Relaxed structures from a DFT study of these cases:
- interstitial C in Ti2AlN (P63/mmc); C takes a site of N and pushes that atom out
- a neutral Al vacancy in Ti2AlN (P63/mmc)
- C trapped at a vacancy of Al in Ti2AlN (P63/mmc); C next to 3 Ti and 2 Al
- a neutral N vacancy in Ti2AlN (P63/mmc)
- C trapped at a vacancy of N in Ti2AlN (P63/mmc)
- a neutral Ti vacancy in Ti2AlN (P63/mmc)
- C trapped at a vacancy of Ti in Ti2AlN (P63/mmc); C next to 3 Al and 3 Ti
- C migration by the interstitial mechanism in Ti2AlN (P63/mmc); at rest C takes a site of N and pushes that atom out

They can include metastable forms, forms that only their symmetry keeps from distorting, and reference structures, such as a clean host or a free molecule. Many lattices were held, and may come from another functional. Learned potentials proposed many of the starting structures, and made any amorphous part.

A supercell (32 Al, 1 C, 32 N and 63 Ti atoms), relaxed in r2SCAN:
128
Lattice="-5.9597 -10.3225 0 -11.9194 0 0 0 0 -13.6221" pbc="T T T"
N -8.934 -10.269 -13.582
N -7.446 -7.72 -13.595
N -4.47 -7.74 -13.618
N -8.937 -5.16 -13.621
N -5.956 -5.159 -13.619
N -13.361 -2.602 -13.582
N -10.409 -2.588 -13.594
N -7.446 -2.578 -13.619
N -4.516 -2.607 -13.596
N -8.939 -0.001 -13.618
N -0.012 -0.007 -13.459
Ti -14.904 -8.605 -12.466
Ti -11.917 -8.608 -12.461
Ti -13.413 -6.016 -12.461
Ti -4.465 -6.008 -12.451
Ti -2.983 -3.4 -12.509
Ti -7.436 -0.862 -12.452
Ti -4.436 -0.883 -12.509
Ti -1.544 -0.891 -12.477
Ti -8.943 -8.56 -12.432
Ti -5.961 -8.584 -12.429
Ti -10.427 -6.02 -12.45
Ti -7.448 -6.009 -12.441
Ti -11.885 -3.464 -12.432
Ti -5.985 -3.455 -12.421
Ti -8.928 -3.446 -12.441
Ti -10.415 -0.87 -12.429
Al -16.379 -9.456 -10.215
Al -13.41 -9.459 -10.222
Al -10.432 -9.47 -10.23
Al -7.461 -9.466 -10.223
Al -14.896 -6.883 -10.222
Al -11.916 -6.879 -10.223
Al -8.938 -6.863 -10.209
Al -5.962 -6.857 -10.212
Al -13.418 -4.299 -10.23
Al -10.413 -4.309 -10.209
Al -7.456 -4.305 -10.2
Al -4.462 -4.292 -10.223
Al -11.928 -1.728 -10.223
Al -8.919 -1.734 -10.212
Al -5.948 -1.718 -10.223
Al -2.997 -1.73 -10.227
Ti -14.898 -8.601 -7.989
Ti -11.922 -8.605 -7.99
Ti -8.947 -8.602 -8
Ti -5.964 -8.6 -7.995
Ti -13.414 -6.022 -7.99
Ti -10.432 -6.023 -7.982
Ti -7.452 -6.022 -7.974
Ti -4.471 -6.02 -7.985
Ti -11.923 -3.447 -8
Ti -8.941 -3.442 -7.975
Ti -5.961 -3.441 -7.987
Ti -2.984 -3.441 -7.988
Ti -10.43 -0.865 -7.995
Ti -7.449 -0.861 -7.985
Ti -4.472 -0.863 -7.988
Ti -1.497 -0.864 -8
N -11.92 -10.321 -6.817
N -5.958 -10.321 -6.832
N -13.408 -7.741 -6.817
N -10.433 -7.742 -6.818
N -7.453 -7.737 -6.82
N -4.467 -7.736 -6.82
N -11.921 -5.164 -6.818
N -8.939 -5.16 -6.809
N -5.958 -5.159 -6.807
N -2.979 -5.162 -6.817
N -10.427 -2.586 -6.82
N -7.447 -2.579 -6.807
N -4.473 -2.582 -6.815
N -1.495 -2.587 -6.827
N -8.934 0 -6.82
N -2.988 -0.001 -6.827
Ti -16.375 -9.454 -5.673
Ti -7.458 -9.459 -5.69
Ti -11.921 -1.729 -5.691
Ti -13.402 -9.461 -5.638
Ti -10.431 -9.46 -5.65
Ti -14.895 -6.875 -5.638
Ti -11.919 -6.881 -5.644
Ti -8.941 -6.881 -5.643
Ti -5.957 -6.888 -5.637
Ti -13.409 -4.303 -5.65
Ti -10.43 -4.302 -5.643
Ti -7.443 -4.297 -5.634
Ti -4.461 -4.298 -5.644
Ti -8.944 -1.714 -5.637
Ti -5.952 -1.714 -5.645
Ti -2.978 -1.719 -5.635
Al -1.62 -0.937 -3.488
Al -14.908 -8.607 -3.405
Al -11.923 -8.602 -3.406
Al -8.995 -8.58 -3.41
Al -5.957 -8.599 -3.413
Al -13.411 -6.024 -3.406
Al -10.427 -6.02 -3.408
Al -7.449 -6.016 -3.401
Al -4.471 -6.013 -3.403
Al -11.928 -3.499 -3.41
Al -8.936 -3.442 -3.401
Al -5.942 -3.43 -3.394
Al -2.988 -3.44 -3.391
Al -10.425 -0.856 -3.413
Al -7.442 -0.866 -3.403
Al -4.472 -0.867 -3.391
C -0.173 -0.099 -2.422
Ti -16.466 -9.507 -1.181
Ti -13.412 -9.465 -1.164
Ti -14.903 -6.882 -1.164
Ti -11.915 -6.879 -1.176
Ti -8.932 -6.871 -1.167
Ti -5.956 -6.869 -1.165
Ti -10.417 -4.3 -1.167
Ti -7.448 -4.3 -1.169
Ti -8.927 -1.723 -1.165
Ti -10.385 -9.483 -1.144
Ti -7.444 -9.46 -1.114
Ti -13.405 -4.252 -1.144
Ti -4.468 -4.263 -1.139
Ti -11.914 -1.717 -1.114
Ti -5.926 -1.737 -1.139
N -13.412 -7.743 -0.005
N -10.427 -7.743 -0.006
N -11.919 -5.158 -0.006
N -2.976 -5.143 -0.014
N -5.942 -0.005 -0.014
